Calculated properties

At the transition-state theory on rev-vdW-DF2//r2SCAN+rVV10 level, the reaction O-[C3H9Si]* + MoOCl4 → O-MoCl4(O[C3H9Si])* at a full inhibitor layer of (dimethylamino)trimethylsilane (bound by SiMe3(NMe2) + H* → SiC3H9* + C2H7N; 2.8 per nm²) on OH-terminated amorphous SiO₂ (4.1 OH nm⁻²) (in-plane cell area 1.45 nm², pressure of the gas 10 Pa) (remark: not checked against measurements; one patch of a glass that a learned potential made; the product can fall back, so it assumes a further step that takes 1 s; the slab has a lower form; with estimated vibrations) shows a log10 of the net rate per site in s⁻¹, ignoring competing reactions (250 °C) of -16.1, a log10 of the net rate per site in s⁻¹, ignoring competing reactions (400 °C) of -14.6 and a log10 of the net rate per site in s⁻¹, ignoring competing reactions (550 °C) of -14.5.